Computed values

## molybdenum iron cobalt germanide (MoFeCoGe) [F-43m]
WC results
total magnetic moment per atom: 0.7 μ_B/atom

## intermetallic Mn8Al [I4/mmm]
r²SCAN results
remark: doubtful
total magnetic moment per atom: 0.7 μ_B/atom

## intermetallic SrFe2Ga5 [Immm]
r²SCAN results
total magnetic moment per atom: 0.6 μ_B/atom

## intermetallic CaCo5 [P6/mmm]
SCAN results
total magnetic moment per atom: 1.5 μ_B/atom

## intermetallic TiWAl10 [P312]
SCAN+rVV10 results
remark: doubtful
total magnetic moment per atom: 0.1 μ_B/atom

## Co3PdNi4 [C2/m]
BEEF-vdW results
total magnetic moment per atom: 1.0 μ_B/atom

## intermetallic Pt3Fe2Co [Pmm2]
r²SCAN results
total magnetic moment per atom: 1.5 μ_B/atom

## CeSeF [P63/mmc]
LDA results
total magnetic moment per atom: 0.3 μ_B/atom

## magnesium molybdenum fluoride (MgMoF6) [R-3]
r²SCAN results
total magnetic moment per atom: 0.2 μ_B/atom

## magnesium iron nickel oxide (Mg5FeNi2O8) [P4/mmm]
r2SCAN+rVV10 results
remark: not the ground state
total magnetic moment per atom: 0.5 μ_B/atom

## intermetallic Ni4Cu3 [I4/mmm], +1.5% (001) biaxial strain
HISS results
total magnetic moment per atom: 0.4 μ_B/atom

## KNp2Te6 [Immm], +3% biaxial strain in the (001) plane, other dimensions held
r²SCAN results
total magnetic moment per atom: 0.8 μ_B/atom

## intermetallic Co3Ni2Cu [P4mm]
r²SCAN results
total magnetic moment per atom: 1.1 μ_B/atom

## intermetallic Co3Au3Sn2 [Pm]
GGA-PBEsol results
total magnetic moment per atom: 0.0 μ_B/atom

## FeCoNi2 [I4/mmm], +2.4% biaxial strain in the (001) plane
r²SCAN results
total magnetic moment per atom: 1.5 μ_B/atom

## chromium aluminum nitride (Cr3AlN2) [P63/mmc]
GGA-PBEsol results
total magnetic moment per atom: 0.7 μ_B/atom

## Sr2Mn4Si3Ge [Amm2], at 4 GPa
r²SCAN results
remark: doubtful: the run may have ended in a false, metastable or unconverged electronic or spin state
total magnetic moment per atom: 0.9 μ_B/atom

## Mo2Ta2S3Te5 [P3m1]
r2SCAN+rVV10 results
total magnetic moment per atom: 0.1 μ_B/atom

## intermetallic VCo4Ga3 [Cmcm], pressurized to 10 GPa
optPBE-vdW results
total magnetic moment per atom: 0.2 μ_B/atom

## Ti2Ir2CoCuAl2 [P-4m2], ↑↑↓ spin order
GGA-PBEsol results
total magnetic moment per atom: 0.0 μ_B/atom

## intermetallic VCo2Sn [Fm-3m]
WC results
total magnetic moment per atom: 0.7 μ_B/atom
lab value: saturation moment per atom = 0.302 μB (L2_1 Heusler)

## Fe10Ga5Sn [Immm]
GGA-PBEsol results
total magnetic moment per atom: 1.2 μ_B/atom

## intermetallic Fe5CoPd2Ni2 [P4/mmm]
HSE results
remark: doubtful: it relaxed to a cell whose proportions differ from the given one's by over 8%
total magnetic moment per atom: 2.1 μ_B/atom

## intermetallic Ru3AlCo3 [R3m], under uniaxial strain of -3.6% in the [0001] direction
BEEF-vdW results
remark: not the ground state
total magnetic moment per atom: 0.6 μ_B/atom

## intermetallic Fe5Co6Pb [Immm], using the Fe5Co6Ga cell parameters
HSE results
total magnetic moment per atom: 2.2 μ_B/atom

## intermetallic MoNi7 [Fm-3m]
GGA-PBEsol results
remark: doubtful
total magnetic moment per atom: 0.2 μ_B/atom

## vanadium manganese carbide (V2Mn2C3) [C2/m]
r²SCAN results
total magnetic moment per atom: 0.8 μ_B/atom

## Y5Mn3Sb8 [R-3m]
GGA-PBEsol results
total magnetic moment per atom: 0.7 μ_B/atom

## Mn6SiC2F6 [P-31m]
HSE results
total magnetic moment per atom: 1.6 μ_B/atom

## intermetallic DyAgCu4 [F-43m]
r²SCAN results
total magnetic moment per atom: 0.8 μ_B/atom
lab value: saturation moment per atom = 1.47 μB (AuBe5 type, polycrystal, 4.2 K, extrapolated to infinite field, Faraday magnetization)

## intermetallic FeCo3Al2 [P4/mmm], under uniaxial strain of +1% in the [001] direction
MGGAC results
total magnetic moment per atom: 0.9 μ_B/atom

## Co4NiVS8 [R3m], +3% biaxial strain in the (0001) plane, other dimensions held
HSE results
remark: doubtful
total magnetic moment per atom: 0.2 μ_B/atom